First-principles data

Q: What does unimolecular rate theory on r2SCAN-D4//PBE0-D3(BJ) give for gaseous Al(CH2CHCH2)(CH3)2 (at 10 Pa with 100 Pa N2 as the bath gas) (remark: the same calculation in ωB97M-V missed its lab check on main-group rates)?
A: The log10 of an upper bound on the total one-step unimolecular decomposition rate in s⁻¹ (100 °C) is -11.7, the log10 of an upper bound on the total one-step unimolecular decomposition rate in s⁻¹ (200 °C) is -6.4, the log10 of an upper bound on the total one-step unimolecular decomposition rate in s⁻¹ (300 °C) is -3.0, the log10 of an upper bound on the total one-step unimolecular decomposition rate in s⁻¹ (400 °C) is -0.6 and the temperature at which an upper bound on the total one-step unimolecular decomposition rate reaches 0.01 s⁻¹ is 335 °C.

Q: What does LDA give for polar Pca2₁ HfO2 with cation-site Sc and anion-site F fractions of 3.12% and 1.56% respectively (unstressed, disorder represented by a single Hf31ScO63F quasirandom cell) (remark: not checked against measurements)?
A: The lattice constant a is 5.181 Å, the lattice constant b is 4.977 Å and the lattice constant c is 5.000 Å.

Task: estimate the r2SCAN on r2SCAN+rVV10 geometries result for an O atom (in ClMoO2; bonded to Mo, and to Hf of the surface; one of 2 alike) of the adsorbed product of the step O-H* + MoO2Cl2 → O-MoO2Cl* + HCl on hydroxylated monoclinic HfO2(-111), with 2.3 terminal OH and 2.3 bridging OH per nm² (coverage 0.76 per nm²) (remark: the product may have lower forms).
Answer: Bader charge of O (ground state) -0.99 e, Bader charge of O (with the core hole, counting its charge) -0.65 e and adsorbate's gain of Bader electrons with the core hole (which overstates the charge transfer) 0.37

Q: What does RPBE on rescaled r2SCAN geometries give for a freestanding 0.76 nm (100) film of rhodium metal (space group Fm-3m) (d = 4 ML, current parallel to [011], T = 300 K) (remark: not checked against measurements; functionals differ widely on its moments)?
A: The ballistic conductance per width (Fermi level shifted by -0.2 eV) is 20.7 G₀/nm, the ballistic conductance per width (Fermi level shifted by -0.1 eV) is 21.5 G₀/nm, the ballistic conductance per width (Fermi level shifted by +0.1 eV) is 18.7 G₀/nm and the ballistic conductance per width (Fermi level shifted by +0.2 eV) is 16.7 G₀/nm.

Q: What does r2SCAN-D4/SMD//B3LYP-D4 give for the aqueous cleavage of the B-N bond of B(NH2)(OH)-NHB(NH2)2 (a cluster model of boron nitride) by HF2⁻ (3 additional explicit water molecules, 1 M etchant, associative mechanism) (remark: this method missed its lab check)?
A: The Gibbs energy of the reactant complex relative to the separated reactants (25 °C) is 12.8 kJ/mol, the Gibbs energy of the first transition state relative to the separated reactants (B-F forms, 25 °C) is 43.7 kJ/mol, the Gibbs energy of the first intermediate relative to the separated reactants (adduct, 25 °C) is -4.4 kJ/mol, the Gibbs energy of the second transition state relative to the separated reactants (H transfer, 25 °C) is 32.9 kJ/mol, the Gibbs energy of the second intermediate relative to the separated reactants (adduct, 25 °C) is 35.3 kJ/mol and the Gibbs energy of the third intermediate relative to the separated reactants (adduct, 25 °C) is 19.3 kJ/mol.

Task: estimate the B3LYP-D4/C-PCM result for the second transition state in the aqueous cleavage of the Sn-N bond of Sn(OH)3-NHSn(OH)3 (a cluster model of the oxidised surface of a nitride of Sn) by F⁻ (3 further explicit waters, etchant at 1 mol/L, a path on which the metal first binds the new group; at this point: Sn-N breaks).
Answer: Sn-N distance (bond to the leaving group) 3.536 Å and magnitude of the imaginary frequency 58 cm-1

Task: estimate the HSE06 + transition-state theory with a kT/h prefactor result for V_O near the a-HfO2/a-InGa3Zn2O8 interface (5.5 Å into the amorphous HfO2 from interface 2, total charge +1, reaction: H in the O vacancy → the vacancy + H on a nearby anion) (remark: one path at one site in one model; not checked against measurements).
Answer: log10 of the zero-point-corrected forward rate per second (at 125 °C) -14.4 and log10 of the zero-point-corrected forward rate per second (at 400 °C) -3.0

Q: What does PBEsol give for Ag impurity at the Sigma 11 (113) symmetric tilt boundary about [1-10] in fcc Cu (one solute per 0.85 nm² of boundary area) (remark: only its sign in r2SCAN was checked against measurements)?
A: The Rice-Wang change in the work of separation per solute atom (negative if embrittling) (solute at its most stable site on either fracture surface) is -0.45 eV.

Q: What does B3LYP-D4/C-PCM with no outer waters give for the aqueous species Pb(NH3)3(H2O)2²⁺ (roughly square pyramidal, singlet)?
A: The shortest bond length from Pb to ammonia is 2.475 Å, the longest bond length from Pb to ammonia is 2.534 Å and the bond length from Pb to water is 2.815 Å.

Task: estimate the LAK + defect scattering theory result for a substitutional Be dopant (BeAl) in aluminum (space group Fm-3m).
Answer: residual resistivity in the dilute limit 0.177 μΩ cm per at.%

Task: estimate the DD-RSH-CAM result for an As dopant on a Ge site (AsGe) in orthorhombic germanium selenide (remark: this method missed its lab check).
Answer: highest stable charge 1 e and lowest stable charge -1 e

Task: estimate the PBEsol on r2SCAN geometries result for interstitial Zn in OH-containing a-SiO2 at one OH group per six Si (charge state 0, averaged over cells) (remark: not checked against measurements; the glass is a bond-switching model; a lower path may be missing).
Answer: barrier to migrate 10 Å from its lowest site 1.95 eV

Task: estimate the RPBE//rev-vdW-DF2 result for scission of surface-bound CCCCC into surface-bound CCCC and a carbon adatom on Ru(10-15).
Answer: activation barrier from the adsorbed reactant 1.09 eV

Task: estimate the B2GP-PLYP-D3(BJ)//ωB97X-D3(BJ) result for the vapor-phase elimination of atomic H from CH2(SiH3)2 to give SiH3CHSiH3 (parent molecule: 1,3-disilapropane) (remark: not checked against measurements).
Answer: bond dissociation energy at 0 K 4.12 eV

Task: estimate the a collision-limit estimate on ωB97M(2)//PBE0-D3(BJ) result for the gas-phase reaction Si(OMe)3(OSiMe3) → Si(OMe)3 + OSiMe3 (remark: not checked against measurements).
Answer: log10 of an upper bound on the high-pressure rate constant in s⁻¹ (200 °C) -46.4, log10 of an upper bound on the high-pressure rate constant in s⁻¹ (300 °C) -34.8 and log10 of an upper bound on the high-pressure rate constant in s⁻¹ (400 °C) -26.6

Task: estimate the scalar-relativistic PBE0 result for an isolated He⁰–Zn⁰ atom pair (pair energy minus the sum of the isolated-atom energies, lowest state found) (remark: not checked against measurements).
Answer: interaction energy (1.2 Å apart) 5.830 eV, interaction energy (1.3 Å apart) 4.179 eV, interaction energy (1.4 Å apart) 3.082 eV, interaction energy (1.5 Å apart) 2.322 eV, interaction energy (1.6 Å apart) 1.776 eV and interaction energy (1.8 Å apart) 1.061 eV